Simulation summary

When a regular Si-Si bond near the interface of Si4O5N2 on Si(001) (1.0 Å into the Si from interface 1, total charge 0, reaction: Si-Si + H2S → Si-SH + H-Si) is calculated with HSE06 (remark: one path at one site in one model; not checked against measurements), the relative energy of the initial state (zero: separated neutral site and H₂S gas molecule) is 0.18 eV, the apparent activation energy relative to the separated neutral site and gas-phase H₂S is 1.97 eV and the energy of the final state with respect to the neutral site plus free H₂S is 0.88 eV.